[r²SCAN] Y₂AuAg [Amm2]: lowest ω_opt(Γ) (< 0 if imaginary) = 79.13 cm⁻¹
[r²SCAN] Cu₂GaZn₃ [P-4m2], using the Cu₂GaAl₃ cell parameters: bulk resistivity at room temperature = 7.0 uOhm cm
[LDA] TaNbAu₁₀ [C2/m]: electronic DOS in a window of about ±0.4 eV centered on the Fermi energy = 0.703 states/eV per atom
[rVV10] MgNbVO₂F₈ [Cm], uniaxial [100] strain of +2.4%: lowest ω_opt(Γ) (< 0 if imaginary) = 43.55 cm⁻¹